Calculated properties

Within DFT-r2SCAN, K3PtF7 (P4/mbm) is found to have a minimum Pt–F interatomic distance of 1.94 Å and a minimum K–F interatomic distance of 2.61 Å.